- Rb4CdPu3O12 (space group Im-3m): r2SCAN theoretical E_gap with SO coupling 0.11 eV
- intermetallic Hf2Mn7 (space group C2/m, #12): r2SCAN theoretical E_gap with SO coupling 0.00 eV